DFT results

Task: estimate the scalar-relativistic MP2 result for a pair of neutral Ne and Tc atoms in vacuum (head-on approach along the lowest potential curve found, at the stated c.m. energy) (remark: not checked against measurements).
Answer: distance of closest approach (at 1000 eV) 0.4764 Å and distance of closest approach (at 3000 eV) 0.3113 Å

Q: What does rev-vdW-DF2 give for the H-transfer step from adsorbed CH₂CHOH to the Ir(111) surface, CH₂CHOH* → CH₂COH* + H* (remark: not checked against measurements)?
A: The reaction energy (each species adsorbed separately) is -0.34 eV.

Q: What does PBE0-D3(BJ) give for the gas-phase reaction [B(NEtMe)3]2 → 2 B(NEtMe)3 (remark: not checked against measurements; a species has a lower, rearranged form; the dimer is a loose pair)?
A: The dissociation enthalpy at 298 K is 26.3 kJ/mol and the reaction entropy at 298 K and 1 bar is 176 J/(mol K).

Q: What does r2SCAN+rVV10 give for the etch step (*Si)2(*SiH)SiH + H2O(g) + H2O(g) → (*Si)2SiH(OH) + *SiH2 + H2O(g) (H2O breaking the Si-Si dimer bond, with a second H2O as the proton's relay) on Si(100)-(2×1), with one H on each dimer atom (1.18 nm² cell) (remark: not checked against measurements)?
A: The co-adsorption energy of both molecules before reaction (negative if bound) is -0.57 eV, the reaction energy (from the separated reactants to the separated products) is -0.79 eV, the reaction energy (from the separated reactants to the separated products, at the best site found) is -0.84 eV, the reaction energy (from the separated reactants to the adsorbed products, before desorption) is -1.11 eV and the desorption energy of the gaseous product is 0.32 eV.

Q: What does r2SCAN+rVV10 give for a free-standing (101) film of 5 cation layers cut from non-polar orthorhombic (Pbcn) Hf0.5Zr0.5O2 (indexed on a 4.9 × 5.7 × 5.2 Å cell, Hf and Zr in alternate planes, bare) (remark: not checked against measurements; it may have no barrier to the lower form; only metastable)?
A: The polar displacement of the cations relative to the anions in the film's middle (in-plane magnitude) is 0.140 Å and the polar displacement of the cations relative to the anions in the film's middle (out-of-plane magnitude) is 0.004 Å.

Task: estimate the DFT-r2SCAN result for a freestanding 0.64 nm (100) film of titanium(III) nitride (Fm3̄m, No. 225) (thickness: 3 atomic layers, adsorbate: F (ordered, top side only), coverage: 5.6 atoms/nm²) (remark: not checked against measurements).
Answer: adsorption energy per F atom (against ½ F2, negative if bound, without zero-point energy) -4.41 eV

Task: estimate the scalar-relativistic r2SCAN result for a pair of neutral Ar and Lu atoms in vacuum (spin-polarized (unrestricted), lowest state found).
Answer: net number of unpaired spins (3.5 Å apart) 1

Q: What does DFT-HSE06 give for an oxygen–indium divacancy (V_O–V_In) in indium gallium zinc oxide (P2/m, No. 10) (Ga and Zn ordered in rows, charge 0, spin 1/2, on the In site with 6 O at a mean 2.19 Å and the O site with 3 In and 1 Zn at a mean 2.12 Å, about Cs symmetry, nucleus: Ga with 5 O at 1.86 to 2.22 Å, 4.61 Å from the atom with the most spin, mean of 2 alike) (remark: the isotropic part lacks core polarization)?
A: The isotropic ⁶⁹Ga hyperfine coupling a is -2.75 MHz and the axial ⁶⁹Ga hyperfine coupling b (A∥ = a + 2b) is 0.26 MHz.